Simulation summary

compound; space group; theory; colour CIELAB (L*); colour CIELAB (a*); colour CIELAB (b*); colour CIELAB (C*)
BaSrZnGa; R3m; r2SCAN+rVV10; 79; -3; 13; 13
LaAu2GaAl; I-4m2; r²SCAN; 80; 0.00; 7; 7